Calculated properties

At the r2SCAN+rVV10 level, a slab model of the tetragonal Hf0.5Zr0.5O2 (001) surface (P42/nmc, free-standing, 4 cation layers) (2 H2O adsorbed on each side of the slab per 26 Å² cell, Hf and Zr on alternating planes, indexed to a 3.6 × 3.6 × 5.2 Å bulk cell) (remark: not checked against measurements; it may have no barrier to the lower form; sensitive to the arrangement of H; only metastable; the k-mesh can miss a band edge) shows an electron affinity (E_vac − bulk EC), higher-E_vac face of 1.22 eV and an EA (bulk band edge, lower-vacuum-level surface) of 0.65 eV.

At the r2SCAN+rVV10 level, a substrate-free ZrO2 film 6 cation layers thick, cut parallel to the (010) plane of the monoclinic P21/c crystal (biaxially strained by +1.5%, no adsorbates) (remark: not checked against measurements; the k-mesh can miss a band edge) shows a χ (bulk CBM, two-surface average) of 3.83 eV.

At the HSE06 on r2SCAN+rVV10 geometries level, a substrate-free HfO2 film with a thickness of 6 cation layers, cut parallel to the (001) plane of the polar Pca21 crystal (polar c axis, Cl⁻ adsorption on the positive face and H⁺ adsorption on the negative face, 1 of each per 26 Å² surface cell) (remark: not checked against measurements; sensitive to the arrangement of H; the k-mesh can miss a band edge) shows a χ (bulk CBM, P⁺ surface) of 1.85 eV and an EA (bulk band edge, negative polar face) of 1.39 eV.

According to one-shot HSE06 on r2SCAN+rVV10 orbitals and geometries, a free-standing slab model of the anatase (I41/amd) TiO2 (100) surface containing 8 cation layers (biaxially strained by +2%, no adsorbates) (remark: not checked against measurements; one-shot gaps come out too wide in this compound; the k-mesh can miss a band edge) has an electron affinity χ (two-surface average) of 3.92 eV and a computed energy band gap (counting any surface states) of 4.17 eV.

At the r2SCAN+rVV10 level, free-standing wz-ZnO(11-20) (bulk space group P6_3mc, thickness of 11 cation layers) (no adsorbates) (remark: not checked against measurements; the k-mesh can miss a band edge) shows a χ (bulk CBM, two-surface average) of 5.07 eV.